DFT results

At the r2SCAN level, a free-standing 0.18 nm thick (100) film of Mo3Si in Pm-3n (1 atomic layer, both faces Mo/Si-terminated, 300 K, current along the more conductive in-plane <100> axis) (remark: not checked against measurements; partly reconstructed from the ideal cut; magnetic here, unlike the bulk, perhaps spuriously; functionals differ widely on its moments) shows a G_ball/W (ΔEF = -0.2 eV) of 2.11 G₀/nm, a G_ball/W (ΔEF = -0.1 eV) of 0.610 G₀/nm, a G_ball/W (ΔEF = +0.1 eV) of 0.698 G₀/nm and a G_ball/W (ΔEF = +0.2 eV) of 2.85 G₀/nm.
At the PBEsol + non-self-consistent spin-orbit coupling on rescaled r2SCAN geometries level, a self-supporting film (orientation (001), thickness 1.09 nm) of HfSi2 (hafnium disilicide) in Cmcm (at 300 K, for charge transport in the [100] direction in a slab of 6 atomic planes) (remark: not checked against measurements) shows a G_ball/W (ΔEF = -0.2 eV) of 6.16 G₀/nm, a G_ball/W (ΔEF = -0.1 eV) of 5.68 G₀/nm, a G_ball/W (ΔEF = +0.1 eV) of 5.19 G₀/nm and a G_ball/W (ΔEF = +0.2 eV) of 4.49 G₀/nm.
According to RPBE on rescaled r2SCAN geometries, a free-standing 1.25 nm thick (110) film of OsSi in Pm-3m (6 atomic layers, 300 K, current along [001]) (remark: not checked against measurements) has a conductance per unit width in the ballistic limit of 10.7 G₀/nm, an area-normalized ballistic conductance of 0.658 ×10¹⁵ S/m², a ballistic conductance per unit area relative to bulk of 1.44 and a bulk-normalized conductivity (CRTA, same τ as bulk) of 0.874.
According to r2SCAN, a self-supporting film (orientation (10-11), thickness 0.42 nm) of Re (rhenium) in P6_3/mmc (4 atomic layers thick, both Re surface layers 0.35 Å above the subsurface layer as cut, current in the [1-210] direction at 300 K) (remark: not checked against measurements) has a G_ball/W (ΔEF = -0.2 eV) of 10.5 G₀/nm, a G_ball/W (ΔEF = -0.1 eV) of 8.96 G₀/nm, a G_ball/W (ΔEF = +0.1 eV) of 6.88 G₀/nm and a G_ball/W (ΔEF = +0.2 eV) of 9.23 G₀/nm.
According to RPBE on rescaled r2SCAN geometries, a self-supporting film (orientation (001), thickness 2.34 nm) of TaAs (tantalum arsenide) in I4_1md (16-atomic-layer slab, asymmetrically terminated with tantalum on top, at 300 K, conduction along the high-conductance in-plane <100> axis) (remark: not checked against measurements; a lower magnetic state may have been missed; the relaxation wasn't fully converged) has a G_ball/W (ΔEF = -0.2 eV) of 10.2 G₀/nm, a G_ball/W (ΔEF = -0.1 eV) of 9.24 G₀/nm, a G_ball/W (ΔEF = +0.1 eV) of 5.58 G₀/nm and a G_ball/W (ΔEF = +0.2 eV) of 5.20 G₀/nm.
According to PBEsol + non-self-consistent spin-orbit coupling on rescaled r2SCAN geometries, a self-supporting film (orientation (111), thickness 0.69 nm) of AuAl2 (purple gold) in Fm-3m (6-atomic-layer slab, both surfaces Al-terminated, unrelaxed spacing of 0.87 Å to the subsurface Au layer, T = 300 K, transport along [1-21]) (remark: not checked against measurements) has a G_ball/W (ΔEF = -0.2 eV) of 5.47 G₀/nm, a G_ball/W (ΔEF = -0.1 eV) of 5.25 G₀/nm, a G_ball/W (ΔEF = +0.1 eV) of 7.57 G₀/nm and a G_ball/W (ΔEF = +0.2 eV) of 6.49 G₀/nm.
According to PBEsol + non-self-consistent spin-orbit coupling on rescaled r2SCAN geometries, a self-supporting film (orientation (111), thickness 1.14 nm) of TaN (tantalum mononitride) in Fm-3m (conduction along [10-1] at 300 K, 9 layers of atoms, each face ending in tantalum) (remark: not checked against measurements) has a G_ball/W (ΔEF = -0.2 eV) of 12.2 G₀/nm, a G_ball/W (ΔEF = -0.1 eV) of 13.1 G₀/nm, a G_ball/W (ΔEF = +0.1 eV) of 13.6 G₀/nm and a G_ball/W (ΔEF = +0.2 eV) of 14.2 G₀/nm.
At the RPBE on rescaled r2SCAN geometries level, a free-standing 3.96 nm thick (010) film of ZrSi2 in Cmcm (26 atomic layers, both faces Si-terminated and cut 2.14 Å above the next Zr layer, 300 K, current along [001]) (remark: not checked against measurements) shows a G_ball/W (ΔEF = -0.2 eV) of 19.2 G₀/nm, a G_ball/W (ΔEF = -0.1 eV) of 19.5 G₀/nm, a G_ball/W (ΔEF = +0.1 eV) of 20.7 G₀/nm and a G_ball/W (ΔEF = +0.2 eV) of 21.0 G₀/nm.